First-principles data

When Pd15InSn4 in P4/mmm is calculated with r²SCAN, the perceptual lightness L* is 85, the a* coordinate in CIELAB color space is -1, the b* coordinate in CIELAB colour space is 4 and the CIELAB chroma C* is 4. We ran r²SCAN on tetragonal SrCu9Si4 in I4/mcm and found that its C11 is 227 GPa, its C12 is 107 GPa, its C13 is 72.9 GPa, its C33 is 262 GPa, its C44 is 77.0 GPa and its C66 is 83.7 GPa. We ran r²SCAN on Y3Zn4Sn4 in Immm and found that its ρλ product along the least favorable axis is 29.3 ×10⁻¹⁶ Ω m². We ran r2SCAN+rVV10 shifted to the HSE06 gap on C12H10Br4 in P-1 and found that its direct optical absorption onset E_onset at 1 μm⁻¹ is 4.57 eV, its theoretical energy difference ΔE (absorption onset minus band gap) is 0.10 eV, its direct optical absorption onset E_onset at 10 μm⁻¹ is 4.82 eV, its direct optical absorption coefficient α at λ = 589 nm is 0.00 per μm and its theoretical maximum power conversion efficiency of a 0.5 μm thick solar cell from direct absorption is 0.0 %. We ran r²SCAN on rhombohedral Sc4Pd2Ga in R-3m and found that its unscreened plasma energy of the conduction electrons is 3.00 eV, its lowest unscreened intraband plasma energy over electric-field directions is 2.63 eV, its position of the lowest plasmon resonance is 12.85 eV, its Q_LSP (−ε′/ε″) at 633 nm is 0.21, its solar absorptance at zero transmittance is 46 % and its visible light transmittance of a 10 nm film is 39 %. When Sb-121 Moessbauer spectrometry of orthorhombic TiSb2 in Pnma is calculated with r²SCAN, the mean isomer shift δ with respect to InSb is -0.48 mm/s. We ran r²SCAN on YInAl in P-6m2 and found that its electric field gradient V_zz at Al is 1.04 ×10²¹ V/m², its EFG asymmetry (Al) is 0.00, its Al quadrupolar coupling constant C_Q (absolute value) is 3.68 MHz and its frequency of the uppermost Al NQR line is 1.10 MHz. When tetragonal Fr3Ge2Cl7 in I4/mmm is calculated with r2SCAN+rVV10, the energy above the hull (EAH) is 24 meV atom⁻¹, the calculated density is 4.58 g/cm^3 and the SOC-corrected formation energy is -1.671 eV per atom. We ran r²SCAN on tetragonal Mg2NiIn in P4/mmm and found that its width of the energy range where the principal components of Re ε differ in sign is 0.00 eV and its ⟨ε_2^inter⟩ (800–2500 nm) is 49. We ran r²SCAN on cubic WMnFe4 in F-43m and found that its absolute value of the spin moment μ_S at the W site (SOC included) is 0.84 Bohr magnetons, its absolute value of the spin moment μ_S at the Mn site (SOC included) is 3.57 Bohr magnetons, its absolute value of the spin moment μ_S at the Fe site (SOC included) is 2.50 Bohr magnetons and its net spin magnetic moment including spin–orbit interaction is 12.07 μB per formula unit. When Y2Ir3Si in P63/mmc is calculated with r²SCAN, the σ_abs/V for a small spherical nanoparticle in water at λ = 400–700 nm is 12 μm²/μm³ and the σ_abs/V for a small spherical nanoparticle in water at λ = 700–1350 nm is 5.0 μm²/μm³. We ran r²SCAN on orthorhombic NiPSe in Pmn2_1 and found that its electric field gradient V_zz at P is 7.72 ×10²¹ V/m², its EFG asymmetry (P) is 0.14, its electric field gradient V_zz at Ni is 2.36 ×10²¹ V/m², its EFG asymmetry (Ni) is 0.23, its Ni quadrupolar coupling constant C_Q (absolute value) is 9.24 MHz and its frequency of the uppermost Ni NQR line is 4.66 MHz.